First-principles data

At the r2SCAN+rVV10 level, H2 adsorbed on Cu2O(100) with 5.6 bridging OH per nm² (a model of copper's native oxide), carrying the product of O-H* + Mo(MeCp)(CO)2(NO) → O-Mo(CO)2(NO)* + MeCpH (1.43 nm² surface unit cell) shows a shortest distance from the molecule's H to the surface's Mo of 2.06 Å, an elongation of the molecule's most stretched H-H bond on adsorption of 5 % and a net Bader charge of the adsorbed molecule of -0.01 e.
According to r2SCAN+rVV10, H2 adsorbed on methylated amorphous SiO2 (a model of SiOCH), with 2.8 Si-CH3 and 1.4 OH per nm², carrying the product of O-H* + MoCp2H2 → O-MoH2(C5H5)* + CpH (1.45 nm² surface unit cell) (remark: one patch of a glass that a learned potential made; the slab may have a lower form) has a shortest distance from the molecule's H to the surface's Mo of 1.94 Å, an elongation of the molecule's most stretched H-H bond on adsorption of 10 % and a net Bader charge of the adsorbed molecule of -0.07 e.
According to r2SCAN+rVV10, H2 adsorbed on a full inhibitor layer of bis(dimethylamino)dimethylsilane (bound by SiMe2(NMe2)2 + H* → SiC4H12N* + C2H7N; 2.0 per nm²) on Mo native oxide, modeled as a-MoO3 with 4.1 OH/nm² (1.46 nm² surface unit cell) (remark: one patch of a glass that a learned potential made) has a shortest distance from the molecule's H to the surface's Mo of 3.43 Å and a net Bader charge of the adsorbed molecule of 0.00 e.
At the r2SCAN+rVV10 level, (tert-butylimido)tris(dimethylamido)tantalum adsorbed on a full inhibitor layer of (dimethylamino)trimethylsilane (bound by SiMe3(NMe2) → SiC5H14N* + ½ H2; 2.0 per nm²) on Mo (110), bare (1.54 nm² surface unit cell) shows a shortest distance from the molecule's H to the surface's Mo of 2.79 Å, a height of the precursor's Ta above the undisturbed layer's top heavy atom of 1.6 Å and a net Bader charge of the adsorbed molecule of -0.05 e.
According to r2SCAN+rVV10, H2 adsorbed on hydroxylated monoclinic ZrO2(-111), with 4.5 bridging OH per nm², carrying the product of O-H* + Mo(NMe2)4 → O-Mo(NMe2)3* + HNMe2 (1.33 nm² cell) (remark: a bond of the adsorbed molecule is much longer than in the gas; includes a rearrangement of the surface; the precursor's own reaction is doubtful) has a shortest distance from the molecule's H to the surface's Mo of 1.74 Å, an elongation of the molecule's most stretched H-H bond on adsorption of 27 % and a net Bader charge of the adsorbed molecule of -0.22 e.
At the r2SCAN+rVV10 level, H2 adsorbed on β-Si3N4(0001) with 6.0 OH and 6.0 NH per nm², carrying the product of O-H* + Mo(MeCp)(CO)2(NO) → O-Mo(CO)2(NO)* + MeCpH (1.50 nm² surface unit cell) (remark: the precursor's own reaction is doubtful; the slab has a lower form) shows a shortest distance from the molecule's H to the surface's Mo of 2.03 Å, an elongation of the molecule's most stretched H-H bond on adsorption of 5 % and a net Bader charge of the adsorbed molecule of 0.00 e.